Simulation summary

Crystal  Space group  Functional  Result
triclinic Lu₂Cu(SO₄)₂(TeO₃)₂  P1̄, triclinic  hybrid DFT (HSE06)  theoretical least direct gap 4.38 eV; theoretical band gap with spin-orbit coupling 4.37 eV
Ba5Ta2O10  Cmc21  hybrid DFT (HSE06)  theoretical least direct gap 4.46 eV; theoretical band gap with spin-orbit coupling 4.38 eV; theoretical least direct gap with spin-orbit coupling 4.45 eV
orthorhombic CsFeCl₃·2H₂O  Pcca, orthorhombic  hybrid DFT (HSE06)  theoretical least direct gap 4.04 eV
rhombohedral CmCoH₆  R3̄m, rhombohedral  hybrid DFT (HSE06)  theoretical least direct gap 2.87 eV; theoretical band gap with spin-orbit coupling 1.62 eV
triclinic Ag₂RhV₂S₆  P1̄, triclinic  hybrid DFT (HSE06)  theoretical least direct gap 1.73 eV
PtRhSnO6  P42nm  hybrid DFT (HSE06)  theoretical least direct gap 1.49 eV
triclinic C₈H₂₄AsInSi₂  P1̄, triclinic  hybrid DFT (HSE06)  theoretical least direct gap 4.78 eV; theoretical band gap with spin-orbit coupling 4.74 eV
Li2Si3O7  Pbcm  hybrid DFT (HSE06)  theoretical least direct gap 7.25 eV; theoretical band gap with spin-orbit coupling 7.19 eV